Computed values

rev-vdW-DF2 run on CH3I adsorbed on the Cu(111) surface finished: shortest I–Cu bond length between adsorbate and surface = 2.79 Å, intra-adsorbate C–H bond length = 1.09 Å, intra-adsorbate C–I bond length = 2.20 Å